an O vacancy with added H near the interface of SiO2 on Si0.5Ge0.5(001) strained to Si, 0.3 Å into the Si0.5Ge0.5 from interface 1 by DFT-r2SCAN (remark: one site in one model; shallow levels aren't counted) → stable defect charge at EF − EV = 0, with EV that of Si0.5Ge0.5 1 e, stable charge state at the CBM of Si0.5Ge0.5 -1 e